Simulation summary

crystal	space group	system	functional	remark	result
wurtzite GaN	P63mc	As on N's site next to a vacancy of N, net spin 1 μB at charge +2 and 0 μB at charge +1	HISS	one charge is never the lowest (negative U)	ΔQ in the one-dimensional configuration coordinate diagram (+2/+1) 3.29 amu^½ Å; largest atom displacement on changing charge state, +2/+1 0.24 angstrom
α-Al2O3	R-3c, rhombohedral	carbon-vacancy pair (C_Al–V_O), M_tot = 1 μ_B at q = -2, M_tot = 0 μ_B at q = -3, metastable state at q = -2	DD-r2SCAN	it has rearranged away from the named sites; the same atoms are lower as another defect; one charge is never the lowest (negative U); a lower electronic state was found	ΔQ in the one-dimensional configuration coordinate diagram (-2/-3) 7.42 amu^½ Å; largest atom displacement on changing charge state, -2/-3 1.05 angstrom
β-Si3N4	-	aluminum-vacancy pair (Al_Si–V_N), on N bonded to 3 Si at 1.73 Å on average, magnetization 0 μB per cell at charge 0 and 1 μB per cell at charge -1	HISS	-	ΔQ in the one-dimensional configuration coordinate diagram (0/-1) 2.74 amu^½ Å; largest atom displacement on changing charge state, 0/-1 0.36 angstrom
c-In2O3	-	titanium-vacancy pair (Ti_In–V_In), In sites: CN = 6 to O, d_avg = 2.18 Å, and CN = 6 to O, d_avg = 2.19 Å, M = 2 μB (q = +2), 1 μB (q = +1)	HISS	the same atoms are lower as another defect	ΔQ in the one-dimensional configuration coordinate diagram (+2/+1) 3.09 amu^½ Å; largest atom displacement on changing charge state, +2/+1 0.17 angstrom
4H-SiC	-	boron-magnesium pair (B_Si–Mg_Si), kk configuration on Si sites, total magnetic moment 3 μ_B for q = 0 and 2 μ_B for q = -1, metastable configuration for q = -1	r²SCAN	the spin is unsure	ΔQ in the one-dimensional configuration coordinate diagram (0/-1) 0.59 amu^½ Å; largest atom displacement on changing charge state, 0/-1 0.04 angstrom
interstitial O near the interface of amorphous ZrO2 on amorphous Al2O3	-	4.4 Å into the amorphous ZrO2 from interface 2, bonded to 2 O + 1 Zr at charge +2, bonded to 3 Zr at charge -2	HSE	one site in one model; a metastable level; this method missed its lab check; includes rebonding	ΔQ = (Σ m_i ΔR_i²)^½ between charge states 0 and -1 5.0 amu^½ Å
wurtzite ZnO	-	ruthenium atom occupying a zinc lattice site (Ru_Zn), spin magnetic moments of 1 and 0 μB in charge states +3 and +2, respectively	DD-r2SCAN	-	ΔQ in the one-dimensional configuration coordinate diagram (+3/+2) 2.37 amu^½ Å; largest atom displacement on changing charge state, +3/+2 0.16 angstrom
Si-I	-	arsenic-antimony pair (As_Si–Sb_Si), spin magnetic moments of 0 and 1 μB in charge states +2 and +1, respectively	DD-r2SCAN	the pair isn't bound at some charges	ΔQ in the one-dimensional configuration coordinate diagram (+2/+1) 1.28 amu^½ Å; largest atom displacement on changing charge state, +2/+1 0.08 angstrom
baddeleyite (ZrO2)	-	vanadium atom occupying a zirconium lattice site, spin magnetic moments of 1 and 2 μB in charge states 0 and -1, respectively	r²SCAN	-	ΔQ in the one-dimensional configuration coordinate diagram (0/-1) 1.81 amu^½ Å; largest atom displacement on changing charge state, 0/-1 0.14 angstrom
HfZrO4	Pc, monoclinic	magnesium-hydrogen pair (Mg_Hf–H_i), spin magnetic moments of 1 and 0 μB in charge states -2 and -3, respectively	r²SCAN	one charge is never the lowest (negative U); the pair isn't bound at some charges	ΔQ in the one-dimensional configuration coordinate diagram (-2/-3) 5.47 amu^½ Å; largest atom displacement on changing charge state, -2/-3 0.76 angstrom
wurtzite AlN	P6_3mc, hexagonal	gallium-vacancy pair (Ga_Al–V_N), M_tot = 0 μ_B at q = -1, M_tot = 1 μ_B at q = -2, metastable state at q = -1	HSE	-	ΔQ in the one-dimensional configuration coordinate diagram (-1/-2) 2.58 amu^½ Å; largest atom displacement on changing charge state, -1/-2 0.22 angstrom
α-quartz SiO2	P3_221, trigonal	sulfur-zirconium pair (S_O–Zr_Si), M_tot = 1 μ_B at q = +3, M_tot = 0 μ_B at q = +2, metastable state at q = +2	HISS	it has rearranged away from the named sites; an unsure charge correction	ΔQ in the one-dimensional configuration coordinate diagram (+3/+2) 10.52 amu^½ Å; largest atom displacement on changing charge state, +3/+2 0.68 angstrom
hexagonal BN	-	aluminum atom occupying a boron lattice site (Al_B), spin magnetic moments of 0 and 1 μB in charge states 0 and -1, respectively	HISS	one charge is never the lowest (negative U)	ΔQ in the one-dimensional configuration coordinate diagram (0/-1) 5.28 amu^½ Å; largest atom displacement on changing charge state, 0/-1 0.60 angstrom
Cu2O	Pn-3m	Mg on Cu's site, net spin 1 μB at charge 0 and 0 μB at charge -1, in a metastable form at charge -1	DD-r2SCAN	it has rearranged away from the named sites	ΔQ in the one-dimensional configuration coordinate diagram (0/-1) 1.73 amu^½ Å; largest atom displacement on changing charge state, 0/-1 0.08 angstrom